DFT results

tetragonal tin(IV) oxide(100) surface [I4/m], 16.2 Å thick by PBE+D3 (remark: doubtful: it includes the strain energy of another functional's geometry) => γ_surf 0.9 J/m^2
TiAl4 [C2/m], (100) surface, 7.2 Å film by PBE => γ_surf 1.4 J/m^2
B2NP [R3m], (11-20) surface, 4.3 Å film by r2SCAN (remark: doubtful: it includes the strain energy of another functional's geometry) => γ_surf 1.0 J/m^2
monoclinic CsGeBr2Cl(010) surface [Cm], 12.0 Å thick by r2SCAN => γ_surf 0.1 J/m^2
orthorhombic titanium(IV) oxide(001) surface [Pnma], 9.0 Å thick by rSCAN (remark: doubtful: it includes the strain energy of another functional's geometry) => γ_surf 0.8 J/m^2; vs lab value: TiO2 (rutile, P42/mnm): mean surface energy = 2.2 J/m² (surface enthalpy)
hexagonal ThCu2(10-11) surface [P6/mmm], 10.1 Å thick by r2SCAN+SOC (remark: doubtful: it includes the strain energy of another functional's geometry) => γ_surf 1.3 J/m^2
L10 MnGa(110) surface, 15.3 Å thick by PBE => γ_surf 1.4 J/m^2
elemental bismuth-I(11-20) surface, 6.9 Å thick by SevenNet-0 (machine-learned potential) => γ_surf 0.3 J/m^2; vs lab value: Bi (phase not stated): mean surface energy = 0.55 J/m² (523 K, approximate value)
orthorhombic TaWMo(010) surface [Fmm2], 6.8 Å thick by PBEsol => γ_surf 3.2 J/m^2
HfZrO4 [I41/a], (110) surface, 5.4 Å film by vdW-DF-C09 (remark: doubtful: it includes the strain energy of another functional's geometry) => γ_surf 2.1 J/m^2
PbSn4Se5 [I4/mmm], (110) surface, 6.0 Å film by r2SCAN+rVV10 (remark: doubtful: it includes the strain energy of another functional's geometry) => γ_surf 0.2 J/m^2
trigonal GaAlN2(11-20) surface [P3m1], 9.4 Å thick by PBEsol => γ_surf 2.1 J/m^2